- AlAs (F-43m), Mg_Al at the Al core of the 30° Shockley partial dislocation, Burgers vector 1/6⟨112⟩, line along ⟨110⟩, glide plane (111), core structure: glide set, with its core atoms paired along the line, one defect per 16.1 Å of line: HSE06 on r2SCAN geometries (remark: not checked against measurements) stable q (core site, EF − EV = Eg/2) 1 e, lowest-formation-energy charge state in the bulk crystal, EF at midgap -1 e
- hydroxylated monoclinic HfO2(-111), with 2.3 terminal OH and 2.3 bridging OH per nm², reaction O-H* + GeCl4 → O-GeCl3* + HCl (first ligand exchange), 1.31 nm² cell: rev-vdW-DF2//r2SCAN+rVV10 (remark: r2SCAN+rVV10 missed its lab check on barriers; other bonds change too; the path ends above the lowest product, and the step's own rise may be far lower; the saddle may be that of another motion) overall activation energy (maximum energy increase from any state to any later state, including desorption) 1.51 eV
- antipolar o-ZrO2 (Pbca) with uncompensated V_O on 1.56% of O sites, in-plane lattice fixed to that of the (111)-oriented polar phase under +2% biaxial strain, own lowest-energy orientation, Zr32O63 supercell: r2SCAN+rVV10 effective coordination number of zirconium 6.7, d_mean(Zr), bond length 2.162 Å, effective coordination number of oxygen 3.4, d_mean(O), bond length 2.161 Å
- α-Al2O3, Y_Al-Y_Al complex, lowest-energy structure taken separately for each charge: r2SCAN (remark: not checked against measurements) trace of the relaxation volume tensor for q = -1, EF at the VBM 29.1 Å3, V_rel (q = -1, EF = CBM) 21.1 Å3
- alpha-quartz SiO2, S_O-V_O complex, charge +1, spin 1/2, about C1 symmetry, nucleus: S with 2 Si at 2.10 Å, part of the defect, 2.1 Å from the atom with the most spin: HSE06 (remark: this charge is never the stable one; the isotropic part lacks core polarization) isotropic component of the sulfur-33 hyperfine interaction 62.3 MHz, ³³S anisotropic hf interaction constant b (A_parallel = a_iso + 2b) 10.8 MHz
- gaseous PtCl2(cod)⁺, doublet, cation of: dichloro(1,5-cyclooctadiene)platinum: ωB97X-D3(BJ) Pt partial atomic charge (Hirshfeld) 0.44 e, per-atom Cl Hirshfeld charge 0.00 e, summed Hirshfeld atomic charges of the 1,5-cyclooctadiene ligand 0.57 e, Hirshfeld ρs(Pt) 0.00, Hirshfeld ρs per Cl atom 0.49, Hirshfeld spin population on the 1,5-cyclooctadiene ligand 0.02
- hexagonal ZnO (P63mc) with Bi substituting for 6.25% of the Zn atoms (2.6×10²¹ cm⁻³), periodic dopants in the neutral charge state, lattice vectors of the r2SCAN-relaxed undoped host, spin-orbit effects omitted: TASK on r2SCAN geometries (remark: not checked against measurements) change in energy with doping of the lowest level arising from valence band edge splitting -0.577 eV, spectral weight of the lowest VBM-derived level 10 %, Ev(doped) − Ev(undoped) for the second-lowest sublevel of the split edge 0.055 eV, spectral weight (SW) of the second lowest of the levels split from the top of the valence band 77 %
- unpassivated clean AlAs(110) surface, neutral B atom on Al's site, 1.36 nm² simulation cell: rev-vdW-DF2//r2SCAN+rVV10 (remark: r2SCAN+rVV10 missed its lab check) segregation energy from the 6th layer to the outermost layer, negative when segregation is favoured -0.25 eV, subsurface segregation energy from layer 6 to layer 2, negative if favored -0.05 eV, E_seg (layer 6 → layer 3), negative if favorable -0.06 eV, segregation energy from layer 6 to layer 4, negative if favorable -0.03 eV
- gas-phase protonolysis Al(CH3CH(CH3)O)(CH3)2 + HBr → Al(CH3CH(CH3)O)(CH3)Br + CH4: r2SCAN-D4//ωB97X-D3(BJ) (remark: the same calculation in ωB97M-V missed its lab check on activation energies) enthalpy of activation at 298 K (singlet pathway, from separated reactants) -12.3 kJ mol⁻¹
- 6-atom Pd cluster on bare β-Si3N4(0001), most favorable stacked or standing-up configuration: r2SCAN+rVV10 (remark: the surface is metastable, as it has a lower form) shortest Pd-Pd distance in the cluster 2.61 Å, min. distance to a surface nitrogen atom 2.02 Å, cluster net charge from Bader analysis -0.14 e, sum of the Hirshfeld spin moments of the cluster atoms 0.0 μB, E_adh (vs. isolated cluster at its as-adsorbed geometry, positive if bound) 15.30 eV
- pristine Al(111), C atom (bonded to H, 2 C and Co; one of 2 alike) of intact adsorbed CoCp(CO)2, coverage = 0.91/nm2: RPBE ΔSCF on r2SCAN+rVV10 geometries (remark: its lab check passed, but had no case like this; partly dissociated, with a bond stretched by over 18%) C 1s binding energy (referenced to the Fermi level, calibrated to one measured line) 284.24 eV
- amorphous In-Ga-Zn oxide (In:Ga:Zn = 4:2:3), O atom (neighbours Ga at 1.83 Å (which has 4 O), Zn at 2.00 Å (4 O), In at 2.11 Å (5 O); 2.72 Å from the defect) at an O vacancy (charge 0; the missing O was bonded to 2 In and 2 Zn; nearest metals Zn at 1.8 Å, In at 1.9 Å, Zn at 2.1 Å, In at 2.4 Å and Ga at 3.4 Å): HSE06 on r2SCAN geometries (remark: such values missed their lab check; a learned potential made the glass) ¹⁷O quadrupole coupling constant (C_Q) 3.36 MHz, asymmetry parameter η of the electric field gradient tensor 0.35
- gaseous Pd(NH2)(hfac), name: amido(hexafluoroacetylacetonato)palladium: B2GP-PLYP-D3(BJ)//ωB97X-D3(BJ) (remark: not checked against measurements; spin-contaminated) vertical IP 9.43 eV
- unsupported (111) thin film of fluorite-structured CeO2 (Fm-3m) with 5 cation layers, 2 O adsorbed as peroxide per 51 Å² cell on each surface: one-shot HSE06 on r2SCAN+rVV10 orbitals and geometries (remark: not checked against measurements; one-shot gaps come out too wide in this compound; the k-mesh can miss a band edge) electron affinity from the bulk CBM, averaged over both surfaces 3.57 eV
- Cu_Ga + H near the interface of amorphous SiO2 on amorphous InGaZnO4, 2.8 angstroms inside the InGaZnO4 (amorphous) from interface 1: HISS (remark: one site in one model; not checked against measurements) detachment energy of hydrogen as a free atom, with the charge state staying at +2 5.29 eV, detachment energy of hydrogen as a free atom, with the charge state staying at +1 4.11 eV, detachment energy of hydrogen as a free atom, with the charge state staying at 0 4.91 eV
- a shorted capacitor of polar (Pca21) HfO2 (001) between N-ended TaN(111) electrodes, 8 cation planes thick, rock-salt TaN strained to fit the film, abrupt single-domain model, polarization counted from cubic fluorite: RPBE on r2SCAN+rVV10 geometries (remark: not checked against measurements; an electrode reconstructed) out-of-plane electric field in the film (negative when opposite to the polarization) 11.4 MV/cm